| crystal | case | method | remark | result |
|---|---|---|---|---|
| pristine Cu(111) | ordered monolayer of the thiol C6H5F9S (R-SH → RS* + ½ H2, R = 1H,1H,2H,2H-perfluorohexyl), 3.04 molecules per nm², 1 per cell | rev-vdW-DF2 | not checked against measurements; without the metal adatoms that real thiolates bind | SAM formation energy per molecule vs the unfunctionalized surface and gas-phase precursor (negative if exothermic) -1.57 eV; SAM formation energy per area vs the unfunctionalized surface and gas-phase precursor (favorable when negative) -4.8 eV/nm² |
| bare anatase TiO2(101) | ordered monolayer of the thiol C12H10S (R-SH → RS* + H*, R = biphenyl-4-yl, H* on a surface anion), 2.58 molecules per nm², 1 per cell | BEEF-vdW on rev-vdW-DF2 geometries | not checked against measurements | SAM formation energy per molecule vs the unfunctionalized surface and gas-phase precursor (negative if exothermic) -0.79 eV |
| pristine Ru(0001) | ordered monolayer of the alkyne C8H6 (R-C≡CH → RCC* + ½ H2, R = phenyl), 3.97 molecules per nm², 2 per cell | rev-vdW-DF2 | not checked against measurements | SAM formation energy per molecule vs the unfunctionalized surface and gas-phase precursor (negative if exothermic) -2.88 eV; SAM formation energy per area vs the unfunctionalized surface and gas-phase precursor (favorable when negative) -11.4 eV/nm²; substrate work function before coating 5.34 eV |
| bare α-Al2O3(0001) | ordered monolayer of the amine C12H27N (R-NH2 → RNH2*, R = dodecyl), 3.41 molecules per nm², 2 per cell | r2SCAN+rVV10 on rev-vdW-DF2 geometries | not checked against measurements | SAM formation energy per molecule vs the unfunctionalized surface and gas-phase precursor (negative if exothermic) -2.79 eV |
| bare Cu2O(111) | ordered monolayer of the sulfonic acid C12H26O3S (R-SO3H → RSO3* + H*, R = dodecyl, H* on a surface anion), 4.84 molecules per nm², 3 per cell | BEEF-vdW on rev-vdW-DF2 geometries | not checked against measurements; a non-stoichiometric surface may be more stable; not every molecule is bonded to the surface; protons moved, so the layer isn't quite the equation's product; includes a rearrangement of the surface | SAM formation energy per molecule vs the unfunctionalized surface and gas-phase precursor (negative if exothermic) -1.99 eV |
| pristine Mo(110) | ordered monolayer of the phosphonic acid C2H7O3P (R-PO(OH)2 → RPO3H* + ½ H2, R = ethyl), 3.58 molecules per nm², 1 per cell | r2SCAN+rVV10 on rev-vdW-DF2 geometries | not checked against measurements | SAM formation energy per molecule vs the unfunctionalized surface and gas-phase precursor (negative if exothermic) -2.98 eV; substrate work function before coating 4.76 eV |
| pristine W(110) | ordered monolayer of the amine C18H39N (R-NH2 → RNH2*, R = octadecyl), 3.54 molecules per nm², 1 per cell | BEEF-vdW on rev-vdW-DF2 geometries | not checked against measurements | SAM formation energy per molecule vs the unfunctionalized surface and gas-phase precursor (negative if exothermic) -1.98 eV; substrate work function before coating 5.06 eV |
| clean monoclinic HfO2(001) | ordered monolayer of the carboxylic acid C19H38O2 (R-COOH → RCOO* + H*, R = octadecyl, H* on a surface anion), 3.79 molecules per nm², 1 per cell | optB88-vdW on rev-vdW-DF2 geometries | not checked against measurements; includes a rearrangement of the surface | SAM formation energy per molecule vs the unfunctionalized surface and gas-phase precursor (negative if exothermic) -4.56 eV |
| pristine Ag(111) | ordered monolayer of the phosphonic acid C8H19O3P (R-PO(OH)2 → RPO3H* + ½ H2, R = octyl), 3.97 molecules per nm², 2 per cell | rev-vdW-DF2 | not checked against measurements | SAM formation energy per molecule vs the unfunctionalized surface and gas-phase precursor (negative if exothermic) -1.70 eV; SAM formation energy per area vs the unfunctionalized surface and gas-phase precursor (favorable when negative) -6.8 eV/nm²; substrate work function before coating 4.80 eV |